Calculated properties

Q: What does DFT (r2SCAN) give for triclinic Bi1 O3 Sc1 (P$\bar{1}$, No. 2)?
A: The hole mass (harmonic mean over directions) is 2.852 m_e.

Q: What does rev-vdW-DF2 give for trigonal S1 Se1 Sn1 Zn1 (P3m1, No. 156) (+1% biaxial strain in the (0001) plane)?
A: The volume is 26.3 Å³ per atom.

Q: What does vdW-DF-C09 give for orthorhombic P3 S1 Sc4 (Cmmm, No. 65) (+1.6% biaxial strain in the (100) plane, other dimensions held)?
A: The density of states within about 0.2 eV of the Fermi level is 0.221 states/eV per atom, the energy relative to the unstrained cell is 7.310 meV/atom and the mean in-plane stress, positive in tension is 3.849 GPa.

Q: What does hybrid DFT (HSE06) give for AuZn5 (Amm2) (remark: doubtful: it includes the strain energy of another functional's geometry)?
A: The formation energy is -0.09 eV per atom.